Simulation summary

| compound | space group | method | calculated energy band gap [eV] |
|---|---|---|---|
| tetragonal ZrPbO$_{4}$ | I4$_{1}$md, #109 | M06-SX | 3.00 |
| tetragonal RuPtNiAl$_{3}$ | P4mm, #99 | HSE03 | 0.00 |